Calculated properties

ZnAs [Pbca], temperature: 600, bands: hse06, doping: 19 by Boltzmann transport with scattering in proportion to the density of states (r2SCAN's bands fitted to HSE06's, with spin-orbit coupling) => Seebeck coefficient with 10¹⁹ electrons per cm³ at 600 K, with scattering in proportion to the density of states -296 μV/K, Seebeck coefficient with 10¹⁹ holes per cm³ at 600 K, with scattering in proportion to the density of states 257 μV/K
BiCuTe2 [No. 156], temperature: 600, bands: hse06, doping: 19 by Boltzmann transport with scattering in proportion to the density of states (r2SCAN's bands fitted to HSE06's, with spin-orbit coupling) => Seebeck coefficient with 10¹⁹ electrons per cm³ at 600 K, with scattering in proportion to the density of states -41 μV/K, Seebeck coefficient with 10¹⁹ holes per cm³ at 600 K, with scattering in proportion to the density of states -14 μV/K
BeZnSi2As4 [I-4], temperature: 600, bands: hse06, doping: 19 by Boltzmann transport with scattering in proportion to the density of states (r2SCAN's bands fitted to HSE06's, with spin-orbit coupling) => Seebeck coefficient with 10¹⁹ electrons per cm³ at 600 K, with scattering in proportion to the density of states -341 μV/K, Seebeck coefficient with 10¹⁹ holes per cm³ at 600 K, with scattering in proportion to the density of states 293 μV/K
Cu2BeSiTe4 [I-42m], temperature: 600, bands: hse06, doping: 19 by Boltzmann transport with scattering in proportion to the density of states (r2SCAN's bands fitted to HSE06's, with spin-orbit coupling) => Seebeck coefficient with 10¹⁹ electrons per cm³ at 600 K, with scattering in proportion to the density of states -228 μV/K, Seebeck coefficient with 10¹⁹ holes per cm³ at 600 K, with scattering in proportion to the density of states 187 μV/K
Na2O2Pd [No. 71], temperature: 600, bands: hse06, doping: 19 by Boltzmann transport with scattering in proportion to the density of states (r2SCAN's bands fitted to HSE06's, with spin-orbit coupling) => Seebeck coefficient with 10¹⁹ electrons per cm³ at 600 K, with scattering in proportion to the density of states -417 μV/K, Seebeck coefficient with 10¹⁹ holes per cm³ at 600 K, with scattering in proportion to the density of states 518 μV/K
Ca6FNSn2 [No. 225], temperature: 600, bands: hse06, doping: 19 by Boltzmann transport with scattering in proportion to the density of states (r2SCAN's bands fitted to HSE06's, without spin-orbit coupling) => Seebeck coefficient with 10¹⁹ electrons per cm³ at 600 K, with scattering in proportion to the density of states -187 μV/K, Seebeck coefficient with 10¹⁹ holes per cm³ at 600 K, with scattering in proportion to the density of states 256 μV/K
PSb3Sn2Zn2 [No. 5], temperature: 600, bands: hse06, doping: 19 by Boltzmann transport with scattering in proportion to the density of states (r2SCAN's bands fitted to HSE06's, with spin-orbit coupling) => Seebeck coefficient with 10¹⁹ electrons per cm³ at 600 K, with scattering in proportion to the density of states -76 μV/K, Seebeck coefficient with 10¹⁹ holes per cm³ at 600 K, with scattering in proportion to the density of states 161 μV/K
Ga4SnSb2Se [I-4], temperature: 600, bands: hse06, doping: 19 by Boltzmann transport with scattering in proportion to the density of states (r2SCAN's bands fitted to HSE06's, with spin-orbit coupling) => Seebeck coefficient with 10¹⁹ electrons per cm³ at 600 K, with scattering in proportion to the density of states -93 μV/K, Seebeck coefficient with 10¹⁹ holes per cm³ at 600 K, with scattering in proportion to the density of states 138 μV/K